r2SCAN gives an In atom (bonded to 5 O; 3.73 Å from the defect) at an O vacancy (charge +2; the missing O was bonded to 4 In; nearest metals In at 2.2 Å, In at 2.5 Å, In at 2.6 Å, In at 2.7 Å and In at 3.1 Å) in amorphous In-Ga-Zn oxide (In:Ga:Zn = 3:1:1) (remark: not checked against measurements; a learned potential made the glass; without the cell's charged background, about 0.2 eV higher per unit of positive charge; with the core hole its sign may differ) an initial-state ΔBE(In 1s) vs. the In mean in the defect-free film of 0.07 eV and an In 1s binding energy shift in the initial-state approximation, relative to the same atom without the defect of 0.17 eV.
r2SCAN predicts that an In atom (neighbours O at 2.08, 2.13, 2.20, 2.46 and 2.57 Å; H at 1.75 Å; nearest metal Ga at 3.02 Å; 1.75 Å from the defect) at an O vacancy holding two H (charge +2; as one H on metal and a hydroxyl; the missing O was bonded to 2 In and 1 Zn; nearest metals In at 1.8 Å, Zn at 2.5 Å, Zn at 2.7 Å, In at 2.8 Å and Zn at 3.2 Å) in amorphous phase of In-Ga-Zn-O with 2:1:2 cation stoichiometry (remark: not checked against measurements; a learned potential made the glass; the structure isn't a minimum in HSE06; includes a lasting rearrangement of the glass; without the cell's charged background, about 0.2 eV higher per unit of positive charge; with the core hole its sign may differ) has an initial-state ΔBE(In 1s) vs. the In mean in the defect-free film of 0.48 eV and an In 1s binding energy shift in the initial-state approximation, relative to the same atom without the defect of 0.34 eV.
r2SCAN gives an In atom (bonded to 5 O; to 4 O without the defect; 2.84 Å from the defect) at interstitial H (charge -1; as a hydroxyl; nearest metals In at 2.6 Å, In at 2.7 Å, In at 2.8 Å, In at 2.8 Å and In at 2.9 Å) in amorphous In2O3 (a-In2O3) (remark: not checked against measurements; a learned potential made the glass; metals trap two of the electrons, and in HSE06 such forms are almost never as stable as charge +1; includes a lasting rearrangement of the glass; without the cell's charged background, about 0.2 eV higher per unit of positive charge; with the core hole its sign may differ) an initial-state ΔBE(In 1s) vs. the In mean in the defect-free film of -0.20 eV and an In 1s binding energy shift in the initial-state approximation, relative to the same atom without the defect of -0.22 eV.
r2SCAN predicts that an In atom (bonded to 5 O; 3.00 Å from the defect) at an O vacancy (charge +2; the missing O was bonded to 3 In and 1 Zn; nearest metals Zn at 2.1 Å, In at 2.4 Å, In at 2.5 Å, In at 3.0 Å and Zn at 3.7 Å) in amorphous In-Zn oxide (In:Zn = 2:1) (remark: not checked against measurements; a learned potential made the glass; includes a lasting rearrangement of the glass; without the cell's charged background, about 0.2 eV higher per unit of positive charge; with the core hole its sign may differ) has an initial-state ΔBE(In 1s) vs. the In mean in the defect-free film of 0.06 eV and an In 1s binding energy shift in the initial-state approximation, relative to the same atom without the defect of -0.21 eV.
r2SCAN predicts that an In atom (bonded to 6 O; 3.86 Å from the defect) at an O vacancy holding one H (charge -1; as H on metal; the missing O was bonded to 2 In and 2 Zn; nearest metals Zn at 1.8 Å, Zn at 1.9 Å, In at 2.4 Å, In at 3.1 Å and Zn at 3.5 Å) in amorphous phase of In-Ga-Zn-O with 2:1:3 cation stoichiometry (remark: not checked against measurements; a learned potential made the glass; the structure isn't a minimum in HSE06; it may ionize in a larger cell; metals trap two of the electrons, and in HSE06 such forms are almost never as stable as charge +1; without the cell's charged background, about 0.2 eV higher per unit of positive charge; with the core hole its sign may differ) has an initial-state ΔBE(In 1s) vs. the In mean in the defect-free film of 0.05 eV and an In 1s binding energy shift in the initial-state approximation, relative to the same atom without the defect of 0.13 eV.
r2SCAN gives an In atom (bonded to 5 O; to 6 O without the defect; 2.50 Å from the defect) at an O vacancy (charge +2; the missing O was bonded to 4 In; nearest metals In at 2.2 Å, In at 2.4 Å, In at 2.5 Å, In at 2.5 Å and In at 3.0 Å) in amorphous phase of In-Ga-Zn-O with 3:2:1 cation stoichiometry (remark: not checked against measurements; a learned potential made the glass; without the cell's charged background, about 0.2 eV higher per unit of positive charge; with the core hole its sign may differ) an initial-state ΔBE(In 1s) vs. the In mean in the defect-free film of 0.21 eV and an In 1s binding energy shift in the initial-state approximation, relative to the same atom without the defect of 0.37 eV.
r2SCAN predicts that an In atom (bonded to 6 O; 2.75 Å from the defect) at interstitial H (charge +1; as a hydroxyl; nearest metals Zn at 2.4 Å, Ga at 2.6 Å, Zn at 2.6 Å, Zn at 2.7 Å and In at 2.8 Å) in amorphous phase of In-Ga-Zn-O with 5:1:6 cation stoichiometry (remark: not checked against measurements; a learned potential made the glass; without the cell's charged background, about 0.2 eV higher per unit of positive charge; with the core hole its sign may differ) has an initial-state ΔBE(In 1s) vs. the In mean in the defect-free film of 0.58 eV and an In 1s binding energy shift in the initial-state approximation, relative to the same atom without the defect of 0.24 eV.
r2SCAN gives an In atom (with a share of the trapped electrons; neighbours O at 2.12, 2.26, 2.41, 2.46 and 2.53 Å; nearest metal Ga at 3.24 Å; 1.85 Å from the defect) at an O vacancy (charge 0; the missing O was bonded to 2 In and 1 Ga; nearest metals In at 1.9 Å, In at 2.1 Å, Ga at 2.1 Å, In at 3.4 Å and In at 3.5 Å) in amorphous In-Ga mixed oxide with a molar In-to-Ga ratio of 3:1 (remark: not checked against measurements; a learned potential made the glass; it may ionize in a larger cell; with the core hole its sign may differ) an initial-state ΔBE(In 1s) vs. the In mean in the defect-free film of 0.41 eV and an In 1s binding energy shift in the initial-state approximation, relative to the same atom without the defect of 0.32 eV.
r2SCAN predicts that an In atom (bonded to 6 O; 3.87 Å from the defect) (the lower in shift of 2 such) at an O vacancy with one H 5.5 Å away (charge +1; as H on metal; the missing O was bonded to 1 In and 2 Ga; the metals nearest to the vacant site are Ga at 1.8 Å, Ga at 2.1 Å, In at 2.3 Å, Ga at 2.8 Å and Ga at 3.3 Å) in amorphous In-Ga-Zn oxide (In:Ga:Zn = 2:3:1) (remark: not checked against measurements; a learned potential made the glass; without the cell's charged background, about 0.2 eV higher per unit of positive charge; with the core hole its sign may differ) has an initial-state ΔBE(In 1s) vs. the In mean in the defect-free film of -0.15 eV and an In 1s binding energy shift in the initial-state approximation, relative to the same atom without the defect of 0.37 eV.
r2SCAN gives an In atom (bonded to 5 O and 1 H; to 6 O without the defect; 2.00 Å from the defect) at an O vacancy holding one H (charge +1; as H on metal; the missing O was bonded to 3 In and 1 Zn; nearest metals Zn at 1.9 Å, In at 2.1 Å, In at 2.2 Å, In at 2.8 Å and Zn at 3.0 Å) in amorphous phase of In-Ga-Zn-O with 5:1:3 cation stoichiometry (remark: not checked against measurements; a learned potential made the glass; without the cell's charged background, about 0.2 eV higher per unit of positive charge; with the core hole its sign may differ) an initial-state ΔBE(In 1s) vs. the In mean in the defect-free film of 0.35 eV and an In 1s binding energy shift in the initial-state approximation, relative to the same atom without the defect of 0.36 eV.
r2SCAN gives an In atom (neighbours O at 2.04, 2.10, 2.10, 2.21, 2.30 and 2.32 Å; nearest metal Ga at 2.85 Å; 3.93 Å from the defect) at an O vacancy (charge +2; the missing O was bonded to 1 In and 2 Ga; nearest metals Ga at 1.7 Å, Ga at 1.8 Å, In at 2.1 Å, Ga at 2.9 Å and Ga at 3.2 Å) in amorphous In-Ga oxide (In:Ga = 1:1) (remark: not checked against measurements; a learned potential made the glass; includes a lasting rearrangement of the glass; without the cell's charged background, about 0.2 eV higher per unit of positive charge; with the core hole its sign may differ) an initial-state ΔBE(In 1s) vs. the In mean in the defect-free film of -0.12 eV and an In 1s binding energy shift in the initial-state approximation, relative to the same atom without the defect of -0.24 eV.
r2SCAN gives an In atom (bonded to 4 O and 1 H; to 5 O without the defect; 1.96 Å from the defect) at an O vacancy holding one H (charge +1; as H on metal; the missing O was bonded to 2 In and 2 Zn; nearest metals Zn at 1.9 Å, In at 2.3 Å, Zn at 2.6 Å, In at 2.7 Å and Zn at 3.1 Å) in amorphous In-Zn oxide (In:Zn = 1:2) (remark: not checked against measurements; a learned potential made the glass; without the cell's charged background, about 0.2 eV higher per unit of positive charge; with the core hole its sign may differ) an initial-state ΔBE(In 1s) vs. the In mean in the defect-free film of 0.35 eV and an In 1s binding energy shift in the initial-state approximation, relative to the same atom without the defect of 0.47 eV.
r2SCAN predicts that an In atom (bonded to 5 O; 3.18 Å from the defect) at interstitial H (charge -1; as a hydroxyl; nearest metals In at 2.5 Å, In at 2.7 Å, In at 2.8 Å, Ga at 2.8 Å and Ga at 2.9 Å) in amorphous In-Ga-Zn oxide (In:Ga:Zn = 10:1:1) (remark: not checked against measurements; a learned potential made the glass; it may ionize in a larger cell; metals trap two of the electrons, and in HSE06 such forms are almost never as stable as charge +1; without the cell's charged background, about 0.2 eV higher per unit of positive charge; with the core hole its sign may differ) has an initial-state ΔBE(In 1s) vs. the In mean in the defect-free film of 0.40 eV and an In 1s binding energy shift in the initial-state approximation, relative to the same atom without the defect of -0.16 eV.
r2SCAN gives an In atom (with a share of the trapped electrons; neighbours O at 2.09, 2.13, 2.17 and 2.32 Å; nearest metal Ga at 2.59 Å; 1.65 Å from the defect) at an O vacancy (charge 0; the missing O was bonded to 3 In and 1 Ga; nearest metals In at 1.7 Å, Ga at 2.1 Å, In at 2.3 Å, In at 2.4 Å and Ga at 3.0 Å) in amorphous In-Ga oxide (In:Ga = 1:2) (remark: not checked against measurements; a learned potential made the glass; with the core hole its sign may differ) an initial-state ΔBE(In 1s) vs. the In mean in the defect-free film of 0.09 eV and an In 1s binding energy shift in the initial-state approximation, relative to the same atom without the defect of 0.20 eV.
r2SCAN gives an In atom (bonded to 6 O; 3.06 Å from the defect) at interstitial H (charge -1; as H on metal; nearest metals In at 1.8 Å, In at 2.1 Å, In at 2.8 Å, In at 3.1 Å and In at 3.2 Å) in amorphous In-Zn mixed oxide with a molar In-to-Zn ratio of 5:1 (remark: not checked against measurements; a learned potential made the glass; usually not the lowest form at this charge; without the cell's charged background, about 0.2 eV higher per unit of positive charge; with the core hole its sign may differ) an initial-state ΔBE(In 1s) vs. the In mean in the defect-free film of -0.15 eV and an In 1s binding energy shift in the initial-state approximation, relative to the same atom without the defect of -0.30 eV.
r2SCAN predicts that an In atom (bonded to 5 O; 3.75 Å from the defect) at interstitial H (charge -1; as H on metal; nearest metals Ga at 1.8 Å, In at 1.9 Å, Ga at 2.2 Å, Ga at 3.2 Å and Ga at 3.3 Å) in amorphous phase of In-Ga-Zn-O with 1:4:1 cation stoichiometry (remark: not checked against measurements; a learned potential made the glass; usually not the lowest form at this charge; includes a lasting rearrangement of the glass; without the cell's charged background, about 0.2 eV higher per unit of positive charge; with the core hole its sign may differ) has an initial-state ΔBE(In 1s) vs. the In mean in the defect-free film of 0.35 eV and an In 1s binding energy shift in the initial-state approximation, relative to the same atom without the defect of -0.24 eV.
r2SCAN predicts that an In atom (bonded to 6 O; 3.70 Å from the defect) at an O vacancy holding one H (charge +1; as H on metal; the missing O was bonded to 3 In; nearest metals In at 2.1 Å, In at 2.2 Å, In at 2.9 Å, In at 3.7 Å and In at 3.7 Å) in amorphous phase of In-Ga-Zn-O with 4:1:1 cation stoichiometry (remark: not checked against measurements; a learned potential made the glass; without the cell's charged background, about 0.2 eV higher per unit of positive charge; with the core hole its sign may differ) has an initial-state ΔBE(In 1s) vs. the In mean in the defect-free film of -0.34 eV and an In 1s binding energy shift in the initial-state approximation, relative to the same atom without the defect of -0.01 eV.
r2SCAN predicts that an In atom (bonded to 6 O; 3.60 Å from the defect) at an O vacancy holding one H (charge +1; as H on metal; the missing O was bonded to 4 Zn; nearest metals Zn at 1.9 Å, Zn at 1.9 Å, Zn at 2.1 Å, Zn at 2.6 Å and Zn at 3.2 Å) in amorphous In-Zn mixed oxide with a molar In-to-Zn ratio of 1:5 (remark: not checked against measurements; a learned potential made the glass; without the cell's charged background, about 0.2 eV higher per unit of positive charge; with the core hole its sign may differ) has an initial-state ΔBE(In 1s) vs. the In mean in the defect-free film of -0.39 eV and an In 1s binding energy shift in the initial-state approximation, relative to the same atom without the defect of 0.14 eV.
r2SCAN gives an In atom (bonded to 5 O; to 6 O without the defect; 2.31 Å from the defect) at an O vacancy holding one H (charge +1; as H on metal; the missing O was bonded to 2 In and 1 Ga; nearest metals Ga at 1.9 Å, In at 2.3 Å, In at 2.3 Å, Zn at 3.0 Å and In at 3.7 Å) in amorphous phase of In-Ga-Zn-O with 1:2:1 cation stoichiometry (remark: not checked against measurements; a learned potential made the glass; without the cell's charged background, about 0.2 eV higher per unit of positive charge; with the core hole its sign may differ) an initial-state ΔBE(In 1s) vs. the In mean in the defect-free film of 0.34 eV and an In 1s binding energy shift in the initial-state approximation, relative to the same atom without the defect of 0.47 eV.